Task: estimate the HSE06 with spin-orbit coupling result for Ag2HgSnTeSe3 (P1, no. 1).
Answer: HSE06 overall share of valence-band-edge spins along a single axis 96 %, conduction-band-edge spin splitting calculated with HSE06 15 meV, coefficient of the k-linear term in the conduction-band-edge spin splitting calculated with HSE06 1.35 eV Å, Rashba character of the spin texture around the conduction band minimum in HSE06 94 %, fraction of the CBM spin texture along a single axis (HSE06) 74 % and overall uniaxial spin fraction at the conduction band minimum in HSE06 73 %

Q: What does HSE06 with spin-orbit coupling give for Cu2ZnSiTeSe3 (P1, no. 1)?
A: The HSE06 overall share of valence-band-edge spins along a single axis is 94 %, the conduction-band-edge spin splitting calculated with HSE06 is 0.000 meV, the coefficient of the k-linear term in the conduction-band-edge spin splitting calculated with HSE06 is 0.20 eV Å, the Rashba character of the spin texture around the conduction band minimum in HSE06 is 97 %, the fraction of the CBM spin texture along a single axis (HSE06) is 56 % and the overall uniaxial spin fraction at the conduction band minimum in HSE06 is 56 %.